the gas-phase ligand exchange ZrHCl3 + BH3 → ZrH2Cl2 + BH2Cl
functional: r2SCAN-D4//ωB97X-D3(BJ)
remark: not checked against measurements
reaction enthalpy at 298 K: 115.7 kJ/mol

gas-phase silylation reaction Pt(CH₃)₂(CO)₂ + Si₂H₆ → Pt(SiH₃)(CH₃)(CO)₂ + SiH₃CH₃
functional: PBE0-D3(BJ)//ωB97X-D3(BJ)
remark: not checked against measurements
reaction enthalpy at 298 K: -80.1 kJ/mol

gas-phase reaction between WOF₄ and BCl₃ yielding the addition product W(BCl₂O)ClF₄
functional: r2SCAN-D4//ωB97X-D3(BJ)
remark: not checked against measurements
reaction enthalpy at 298 K: -67.4 kJ/mol

the gas-phase reaction CH3CH2NH2 → C2H5 + NH2
functional: r2SCAN+rVV10//PBE0-D3(BJ)
remark: not checked against measurements
reaction enthalpy at 298 K: 323.8 kJ/mol

gas-phase abstraction Ti(CH3CH(CH3)O)4 + OH → Ti(CH3CH(CH2)O)(CH3CH(CH3)O)3 + H2O
functional: ωB97M-V//ωB97X-D3(BJ)
remark: this method missed its lab check on transition metals' reaction enthalpies
reaction enthalpy at 298 K: -60.1 kJ/mol
Gibbs energy of reaction at 100 °C and 1 bar: -65.4 kJ/mol
Gibbs energy of reaction at 200 °C and 1 bar: -67.1 kJ/mol
Gibbs energy of reaction at 300 °C and 1 bar: -68.9 kJ/mol
Gibbs energy of reaction at 400 °C and 1 bar: -70.8 kJ/mol

vapor-phase ligand metathesis of TaHI₄ with SiH₄ giving TaH₂I₃ and SiH₃I
functional: ωB97M-V//ωB97X-D3(BJ)
remark: not checked against measurements
reaction enthalpy at 298 K: 52.2 kJ/mol
Gibbs energy of reaction at 100 °C and 1 bar: 42.4 kJ/mol
Gibbs energy of reaction at 200 °C and 1 bar: 39.1 kJ/mol
Gibbs energy of reaction at 300 °C and 1 bar: 35.7 kJ/mol
Gibbs energy of reaction at 400 °C and 1 bar: 32.1 kJ/mol

vapor-phase ligand metathesis of RhCl(CO)₂ with BBr₃ giving RhBr(CO)₂ and BBr₂Cl
functional: PW6B95-D3(BJ)//ωB97X-D3(BJ)
remark: not checked against measurements
reaction enthalpy at 298 K: -29.9 kJ/mol

gas-phase reaction CH2CHNCCH2 → CH2CN + CH2CH
functional: RPBE//PBE0-D3(BJ)
remark: not checked against measurements
reaction enthalpy at 298 K: 260.7 kJ/mol

vapor-phase ligand metathesis of HfH₃F with BH₃ giving HfH₄ and BH₂F
functional: PBE0-D3(BJ)//ωB97X-D3(BJ)
remark: not checked against measurements
reaction enthalpy at 298 K: 101.5 kJ/mol

gas-phase silylation reaction ScCl₃ + Si₂Cl₆ → Sc(SiCl₃)Cl₂ + SiCl₄
functional: PW6B95-D3(BJ)//ωB97X-D3(BJ)
remark: not checked against measurements; an atom bridges the metal and another atom in the product
reaction enthalpy at 298 K: 53.5 kJ/mol

the gas-phase abstraction SiH(CH3)3 + Br → SiH(CH2)(CH3)2 + HBr
functional: PW6B95-D3(BJ)//ωB97X-D3(BJ)
reaction enthalpy at 298 K: 59.9 kJ/mol

gas-phase conversion of SiF(OH)₃ to Si(OH)₄ via protonolysis by H₂O with release of HF
functional: PW6B95-D3(BJ)//ωB97X-D3(BJ)
reaction enthalpy at 298 K: 39.5 kJ/mol